| crystal | space group | system | functional | remark | result |
|---|---|---|---|---|---|
| NiPt₃Ca₂Si₄ | P-4m2 | neutral Si-site vacancy (site 2 of 3), supercell size: 30 atoms, reference: pure elements | r2SCAN+SOC | doubtful: it includes the strain energy of another functional's geometry | formation energy E_f 1.34 eV |
| PdHfTe₄ | P-3m1 | P-on-Te substitution (next to 3 Pd), 1 out of 16 | LDA | doubtful: it includes the strain energy of another functional's geometry | ΔE_sub 0.59 eV |
| Y₃PSbAs | C2/m | - | r2SCAN | - | density ρ 5.311 g/cm3; average nearest-neighbor distance ⟨dNN⟩ 2.908 Å; lattice parameter a 21.72 Å; cell parameter along the b axis 4.164 Å; length of lattice vector c 7.249 Å; lattice parameter β (conventional cell) 109.4 ° |
| Mn2Fe4CoNi4Pd | Pmm2 | - | PBEsol | - | magnetic moment 1.41 μB per atom |
| Ga₄NiCa | Pmma | - | PBEsol | - | lattice parameter a 7.540 Å; cell parameter along the b axis 3.947 Å; length of lattice vector c 6.822 Å |
| TaNb2MoS8 | Pmm2 | neutral Nb vacancy (site 1 of 2), 24-atom cell | LDA | - | N(E) within ~0.4 eV of EF 0.509 states/eV per atom |
| Sn₂Ta(100) slab | Fddd | 8.4 Å thick layer | r2SCAN+D3(BJ)-ATM | - | work function Φ 4.17 eV |
| Sn₂Ga₃PtY₃(10-10) slab | P-62m | 6.3 Å thick layer | optB88-vdW | doubtful: it includes the strain energy of another functional's geometry | E_surf 0.85 J m-2 |
| CsSnS3 | P-1 | (110) surface, 14.4 Å film | SevenNet-l3i5+D3(BJ) (machine-learned potential) | - | E_surf 0.25 J m-2 |
| CrLaF₆(001) slab | Fm-3m | 12.6 Å thick layer | HSE06 | - | E_surf 0.56 J m-2 |
| IrLi₂I₆ | P-31m | - | rVV10 | - | maximum zone-centre phonon frequency ω_max of the modelled cell 236.6 cm-1 |
| Y₃LaO₆ | R3 | Hf-on-La substitution, 1 out of 4 | r2SCAN | - | net spin magnetization integrated over the cell 1 μB; maximum site-projected spin moment 0.199 μB |